GGA-PBEsol predicts that the ruthenium vacancy at the edge dislocation of the basal ⟨a⟩ slip system in hexagonal Ru (No. 194) (dislocation with 1/3⟨11-20⟩ Burgers vector on the (0001) slip plane, line parallel to ⟨1-100⟩, supercell length 9.3 Å per defect along the line) (remark: the same calculation in r2SCAN missed its lab check in other metals) has a defect–dislocation interaction energy, with attraction counted as positive of 2.06 eV.